Compound  Symmetry  Functional  States at Fermi level with spin-orbit coupling [per eV per atom]
Sc3Au4Al2  C2/m  r2SCAN meta-GGA  0.47